Simulation summary

- gas-phase abstraction Ir(MeCp)(cod) + CH3 → Ir(cyclo[CH2CH2CHCHCH2CHCHCH])(MeCp) + CH4, cod: 1,5-cyclooctadiene: ωB97M-V//ωB97X-D3(BJ) (remark: this method missed its lab check on activation energies) activation enthalpy at 298 K (from separated reactants, doublet path) 36.9 kJ/mol
- the aqueous conversion of [WO2(C6H6O7)(OH)]⁻ (distorted octahedral, singlet, ligand bound by 1 alcohol O and 2 carboxyl O, protonated at carboxyl O ×2) to [WO(C6H5O7)(OH)2]⁻ (octahedral, singlet, ligand bound by 1 alcohol O and 2 carboxyl O, protonated at carboxyl O), balanced by liquid water; ligand, in any protonation state: citrate: LC-ωPBE-D3(BJ)/SMD//B3LYP-D4 with no outer waters (remark: not checked against measurements) standard Gibbs energy change at 25 °C -9.1 kJ/mol
- clean (110) surface of tungsten, reaction C4H7O* → C3H7* + CO* at a full inhibitor layer of butanoic acid (bound by nPrCOOH → C4H7O* + O* + ½ H2; 4.0 per nm²), cell footprint 1.48 nm²: transition-state theory on rev-vdW-DF2//r2SCAN+rVV10 (remark: r2SCAN+rVV10 missed its lab check on layers' densities and losses; faster ways of decomposing weren't searched; the product can fall back, so it assumes a further step that takes 1 s; the products may lie far above their lowest places) log10 of the net rate per site in s⁻¹, ignoring competing reactions (150 °C) -19.7, log10 of the net rate per site in s⁻¹, ignoring competing reactions (250 °C) -15.9, log10 of the net rate per site in s⁻¹, ignoring competing reactions (350 °C) -13.4, log10 of the net rate per site in s⁻¹, ignoring competing reactions (450 °C) -11.5
- gas-phase reaction MoOF4 + Si(OH)(OSiH3)3 → MoO(OH)F3 + SiF(OSiH3)3, second reactant: a molecular model of a lone silanol; surface modeled: silica: PBE0-D3(BJ)//ωB97X-D3(BJ) (remark: not checked against measurements) reaction enthalpy at 298 K -18.7 kJ/mol
- oxygen vacancy in amorphous In–Ga–O (In:Ga = 3:1), realization no. 4 of the 180-atom cell: HISS (remark: a learned potential made the glass; not checked against measurements) transition level below conduction band (+2/0, between each charge's most stable site) -0.29 eV
- Al_2/ML-WSe$_2$ (ML = monolayer), lowest total energy among the structures sampled, no cluster-surface reaction: HSE06+D3(BJ)//r2SCAN+rVV10 (remark: the same calculation in r2SCAN+rVV10 missed its lab check; the program warned about an electronic state) binding energy per atom against isolated adatoms (positive if bound) 0.40 eV, energy to detach one atom as an isolated adatom 0.80 eV, binding energy per atom against free atoms (positive if bound) 1.58 eV
- Si(100) (2×1) surface with two H per dimer, one on each dimer atom, reaction Si-H* + SiCl4 → Si-SiCl3* + HCl (ligand exchange on a hydrogen-ended surface), cell cross-section 1.18 nm² parallel to the surface: RPBE//r2SCAN+rVV10 (remark: not checked against measurements) activation barrier (from the adsorbed state) 2.44 eV, transition-state energy (relative to the separated reactants) 2.71 eV, reverse barrier (from the adsorbed products) 1.84 eV, overall barrier (largest rise from any state to a later one, desorption included) 2.71 eV
- N_O in a-InGaZnO$_4$ (cooling rate 3 K/ps), first shell of the O site before the defect is introduced: Zn at 1.97 Å, In at 2.10, 2.27 and 2.45 Å: HSE06 (remark: a learned potential made the glass; not checked against measurements, and a related check on crystals missed; a single hole may be bound too weakly; one site in one model) effective correlation energy U 0.15 eV
- layered hexagonal (held flat) Al0.75Sc0.25N with Mg on 4.17% of the cation sites and O on 4.17% of the anion sites, stress-free, one quasi-random Al34Sc12Mg2N46O2 cell: HSE06 on r2SCAN+rVV10 geometries (remark: this method missed its lab check) calculated band gap (counting any defect levels) 3.01 eV
- PFO(a) → PF(a) + O(a) on the Rh(211) facet: harmonic transition-state theory on RPBE//rev-vdW-DF2 (remark: the barrier may be too low, as DFT didn't follow the whole path) log10 of the forward rate constant in s⁻¹ (200 °C) 3.6, log10 of the forward rate constant in s⁻¹ (300 °C) 5.1, log10 of the forward rate constant in s⁻¹ (400 °C) 6.2, log10 of the backward rate constant in s⁻¹ (300 °C, per site at unit coverages) 0.8
- methylated amorphous SiO2 (a model of SiOCH), with 2.8 Si-CH3 and 1.4 OH per nm², reaction O-H* + Ru(C6H6)(chd) → O-Ru(C6H6)(chd·H)* (Ru(C6H6)(chd) = (benzene)(1,3-cyclohexadiene)ruthenium) at a full inhibitor layer of acetic acid (bound by AcOH + OH* → C2H3O2* + H2O; 0.7 per nm²), 1.45 nm² cell: ωB97M-V//r2SCAN+rVV10 (remark: not checked against measurements; one patch of a glass that a learned potential made; the slab may have a lower form) reaction energy (from the separated reactants to the adsorbed products) 0.60 eV
- adsorbed Ir monomer on Cu(111) stretched biaxially by 1.5%: PBEsol (remark: not checked against measurements; functionals disagree on its spin) hopping diffusion barrier in the easiest direction 0.089 eV
- freestanding ZrO$_2$ membrane with (100) faces and 6 cation layers, derived from the monoclinic P21/c polymorph, H$_2$O coverage of 4 per 28 Å² on each side: r2SCAN+rVV10 (remark: not checked against measurements; some molecules are loosely bound and turn easily; sensitive to the arrangement of H) mean Bader charge of H2O bound to no cations (at the face with the lower vacuum level) 0.00 e
- interstitial H in amorphous In-Ga oxide (In:Ga = 1:5), charge -1, with H bonded to Ga at 1.52 Å, In at 2.30 Å, and 2.19 Å from the nearest O: r2SCAN (remark: a learned potential made the glass; this method's wavenumbers just missed their lab check) highest harmonic wavenumber of H 2116 cm-1, Bader charge of H -0.39 e
- C14 LaOs$_2$, at the r2SCAN equilibrium geometry: PBEsol + Boltzmann transport with a constant relaxation time (remark: the same calculation in r2SCAN missed its lab check on Hall coefficients for a constant mean free path; a component's sign depends on the scattering that is assumed) ordinary weak-field Hall coefficient at 295 K (negative if electron-like) (field along a) 0.644 ×10⁻¹⁰ m³/C, ordinary weak-field Hall coefficient at 295 K (negative if electron-like) (field along c) -3.27 ×10⁻¹⁰ m³/C, ordinary weak-field Hall coefficient at 295 K (negative if electron-like) (averaged over directions) -0.660 ×10⁻¹⁰ m³/C
- added Li atom in a-GeO$_2$, q = +1 e, averaged over the simulation cells: DD-PBE0 on r2SCAN geometries (remark: not checked against measurements; a learned potential made the glass) barrier to migrate 10 Å from its lowest site 0.81 eV
- dimerized Si$_{0.5}$Ge$_{0.5}$(100) (2×1) with one Cl at each end of every dimer, after O adsorption at an areal density of 3.3 atoms per nm², removal of one surface atom as SiO(g), simulation cell with a 1.23 nm² cross-section parallel to the surface: r2SCAN+rVV10 (remark: not checked against measurements; a rebuilt layer, which a real surface needn't reach; an upper bound; one random arrangement of the alloy) removal energy (at the easiest site found, with any ligands taken from the surface) 4.43 eV
- reaction Ti(N(CH3)2)2Cl2* → Ti(N(CH3)2)Cl2* + N(CH3)2* on Si-terminated C54-TiSi2(111): r2SCAN+rVV10//rev-vdW-DF2 (remark: this method puts whole depositions too far uphill) reaction energy (each species adsorbed separately) -0.02 eV
- polar orthorhombic (Pca21) ZrO2 with Gd on 12.5% of the cation sites, Si on 6.25% of the cation sites and compensating vacancies on 3.12% of the O sites, stress-free, one quasi-random Zr26Gd4Si2O62 cell: r2SCAN (remark: not checked against measurements; the polar phase is strongly distorted) Hill bulk modulus 180 GPa, Hill shear modulus 78 GPa
- C$_2$H$_2$ adsorbate on Ir(211): optB88-vdW//rev-vdW-DF2 (remark: the same calculation in rev-vdW-DF2 missed its lab check) adsorption energy (negative if bound) -3.21 eV, formation energy (against CH4(g) and H2(g)) 1.22 eV
- dissociation of adsorbed Ta(CH$_3$O)$_3$N to adsorbed Ta(CH$_3$O)$_2$N and CH$_3$O on N-terminated ε-TaN(10$\bar{1}$1): harmonic transition-state theory on RPBE//rev-vdW-DF2 log10 of the forward rate constant in s⁻¹ (200 °C) 6.5, log10 of the forward rate constant in s⁻¹ (300 °C) 7.4, log10 of the forward rate constant in s⁻¹ (400 °C) 8.1, log10 of the backward rate constant in s⁻¹ (300 °C, per site at unit coverages) 2.1
- amorphous In-Ga-Zn oxide (In:Ga:Zn = 10:1:1), O atom (bonded to 3 In at 2.07 to 2.10 Å), defect-free, quenched sample 2: r2SCAN with semicore states (remark: such values missed their lab check; a learned potential made the glass) quadrupole coupling C_Q of ¹⁷O 5.23 MHz
- Σ5 (310)[001] symmetrical tilt grain boundary of CsCl-type RuAl with interstitial oxygen, 1.18 solutes per nm² of boundary: r2SCAN (remark: not checked against measurements) segregation energy from the same sort of site in bulk RuAl (negative if bound) (most stable site) -1.70 eV
- h-BN-like GaN with 16.7% B substitution on the cation sublattice, layers constrained to be planar, pinned to the wurtzite polymorph's (0001) surface mesh, biaxial in-plane strain of +3%, cation disorder from a single Ga$_{40}$B$_8$N$_{48}$ SQS: r2SCAN (remark: not checked against measurements) lattice constant a 3.169 Å, lattice constant c 5.080 Å